1. PbGe2O6 (P-31m): r2SCAN K0 189 GPa
2. Pt7Ru (Fm-3m): LDA K0 314 GPa